According to PW91, antiperovskite Ca3PbO (Pm-3m) (at 1 GPa) (remark: doubtful) has a longitudinal speed of sound in a polycrystal of 4.835 km/s, a transverse speed of sound in a polycrystal of 2.962 km/s and an elastic Debye temperature of 344.1 K.
At the BLYP level, MnHI (P6_3/mmc, #194) shows a magnetic moment of 1.64 μB per atom.
At the PBE level, Zn3SSeTe (Cm, #8) (-2.4% strain along [010], no Poisson relaxation) shows an energy relative to the unstrained cell of 5.035 meV/atom and a uniaxial stress, positive in tension of -2.517 GPa.
At the MACE-MPA-0 (machine-learned potential) level, CoPd (P-6m2, #187) (+1.5% strain along [0001], no Poisson relaxation) (remark: without LO-TO splitting) shows a highest zone-center phonon of 209 cm⁻¹.
At the LDA level, ordered GaSe0.875S0.125 (Pm, #6) shows an electron effective mass of 0.12 electron masses.
According to PET-OMat-S (machine-learned potential), Ti2InS3 (P-3m1, #164) has a volume of 19.4 Å³ per atom.
At the PBEsol level, chalcopyrite copper gallium diselenide shows a lattice constant a of 5.575 Å, a lattice constant c of 11.08 Å, a density of 5.617 g/cm³, a mean distance to the nearest neighbour of 2.397 Å, a shortest distance from Se to its first shell of neighbours of 2.385 Å and a longest distance from Se to its first shell of neighbours of 2.434 Å. In experiments on it, a = 5.61 Å (chalcopyrite, 300 K) and the density is 5.56 g/cm³ (chalcopyrite).
At the PBEsol level, hexagonal YAlO3 (P63/mmc) shows an electron effective mass of 0.40 electron masses.
According to SCAN, CuCo3 (P4/mmm, #123) has a magnetic moment of 1.31 μB per atom.
At the PET-MAD-S 1.6 (machine-learned potential) level, In2TeS (Fmmm) shows a volume of 29.9 Å³ per atom.
At the LDA level, VMo3Te2S6 (Pm, #6) (uniaxial strain ∥ [100]: +0.8%) shows a density of states within about 0.4 eV of the Fermi level of 0.386 states/eV per atom, an energy relative to the unstrained cell of 0.770 meV/atom and a uniaxial stress, positive in tension of 1.315 GPa.
At the PBE level, ordered Mg0.5Zn0.5O (R3m, #160) (+1.6% isotropic strain within the (0001) plane) shows a lattice constant a of 3.323 Å, a lattice constant c of 15.74 Å, a density of 4.029 g/cm³, a mean distance to the nearest neighbour of 2.002 Å, a shortest distance from O to its first shell of neighbours of 1.998 Å and a longest distance from O to its first shell of neighbours of 2.028 Å.
According to LDA, Ag (Fm-3m) has a bulk modulus of 139 GPa. When it is measured, the bulk modulus is 100.7 GPa (298 K, isothermal).
At the r2SCAN level, Cd5ZnS3Se3 (P3m1, #156) (+1% isotropic strain within the (0001) plane) shows a theoretical band gap of 1.17 eV.
At the PBEsol level, lanthanum lutetium oxide (LaLuO3) (P3m1, #156) (remark: doubtful: it includes the strain energy of another functional's geometry) shows a formation energy of -3.54 eV per atom.
At the WC level, Pt3Zn3Ga2 (Pmm2) (remark: doubtful: it includes the strain energy of another functional's geometry) shows a formation energy of -0.37 eV per atom.